Q: What does r2SCAN+rVV10 give for Te on S's site beside a vacancy of S across the layer in free-standing monolayer 2H-MoS2 (remark: not checked against measurements)?
A: The formation energy when neutral (from solid Te and α-S) is 4.26 eV.

Task: estimate the r2SCAN+rVV10 result for adsorbed Sn atom (Sn_ad) on free-standing monolayer 1T-HfS2 (remark: depends on the cell's size; a carrier spreads over the cell; not checked against measurements).
Answer: formation energy when neutral (from α-Sn) 1.45 eV

Q: What does rev-vdW-DF2 give for Zn on Se's site in free-standing monolayer 2H-WSe2 (remark: a lower bound, as the guest's own compounds aren't counted; not checked against measurements)?
A: The formation energy when neutral (W-rich, with Zn from hcp Zn) is 2.72 eV and the formation energy when neutral (Se-rich, with Zn from hcp Zn) is 3.46 eV.